Calculated properties

cubic La2O3, Ar at an interstitial site (Ar_i) / HSE (remark: the carriers may be the host's own; a lower state may be missing; this method missed its lab check on levels) / emission width at 300 K (hole capture at charge -1): 0.58 eV
zinc-blende ZnS (space group F-43m), Re on Zn's site / DD-RSH-CAM / emission width at 300 K (electron capture at charge +2): 0.32 eV